We ran HSE06 hybrid DFT on Pt$_{\mathrm{Si}}$ in diamond cubic Si (charge -1, spin 1/2, about C1 symmetry, nucleus: Si with 4 Si at 2.35 to 2.36 Å, 5.97 Å from the atom with the most spin, mean of 2 alike) (remark: not the lowest state that a search found; the ground state is unsure; the isotropic part lacks core polarization) and found that its weakest principal silicon-29 hyperfine coupling is -26.8 MHz, its intermediate-magnitude principal value of the ²⁹Si hyperfine tensor is -27.4 MHz and its ²⁹Si principal hyperfine coupling constant of largest magnitude is -39.1 MHz.
We ran DD-r²SCAN on Al$_{\mathrm{In}}$ in bixbyite In$_{2}$O$_{3}$ (In site with 6 O ligands, mean bond length 2.18 Å, net spin moment 1 μB when the charge is +1 and 0 μB when it is 0, metastable geometry at charge +1) (remark: such values missed their lab check) and found that its effective phonon frequency ħΩ for charge state +1 in the +1/0 configuration coordinate diagram is 28 meV, its Franck–Condon shift d$_{FC}$ in charge state 0, from the geometry of charge state +1 is 1.36 eV, its Huang–Rhys factor in charge state 0, starting from the geometry of charge state +1 is 36, its effective phonon frequency ħΩ for charge state 0 in the +1/0 configuration coordinate diagram is 35 meV and its emission bandwidth at 0 K for electron capture by a center of charge +1 is 0.54 eV.